DFT results

Within TASK, V_O near the orthorhombic HfO2(100)/amorphous SiO2 interface (0.6 Å into the amorphous SiO2 from interface 1, at a site bonded to 1 Hf + 1 Si) (remark: one site in one model; the carrier is trapped on other atoms nearby; not converged with the cell's size; the same calculation in HSE06 missed its lab check) is found to have a transition level above valence band of orthorhombic HfO2 (0/-2) of 5.26 eV.